Crystal, Symmetry, System, Theory, Theoretical lowest direct band-gap energy E_dir [eV], E_strain [meV atom⁻¹], Mean in-plane stress (negative in compression) [GPa]
Al3PAs2, I-4m2, "under biaxial strain of +1.6% in the (110) plane, other dimensions fixed", HSE06, 2.544, 6.178, 2.757